First-principles data

Task: estimate the PBEsol result for the (010) surface of Au3In4Sb2 (space group Immm) (9.4 Å film).
Answer: surface energy σ 0.54 J/m2

Q: What does r²SCAN+D4 give for the (110) surface of tetragonal CeC2 (space group I4/mmm) (15.7 Å film)?
A: The surface energy σ is 0.94 J/m2.

Q: What does r2SCAN give for HfNi₆Si₆(10-11) (space group P6/mmm, hexagonal) (3.7 Å slab)?
A: The surface energy σ is 1.85 J/m2.

Task: estimate the PBEsol result for Ba₂MgB₂S₆(100) (space group C2/m, monoclinic) (14.9 Å slab).
Answer: surface energy σ 0.47 J/m2

Task: estimate the r2SCAN result for the (10-10) surface of CsH (space group P63/mmc) (18.6 Å film).
Answer: surface energy σ 0.19 J/m2

Task: estimate the r2SCAN result for MgZn₂(001) (space group C2/c, monoclinic) (7.2 Å slab).
Answer: surface energy σ 0.53 J/m2

Task: estimate the r2SCAN result for TiRuAgAl(100) (space group I-4m2, tetragonal) (7.5 Å slab).
Answer: surface energy σ 1.61 J/m2

Task: estimate the mBEEF result for the (110) surface of V2Mo (space group I4/mmm) (10.6 Å film) (remark: doubtful: it includes the strain energy of another functional's geometry).
Answer: surface energy σ 2.67 J/m2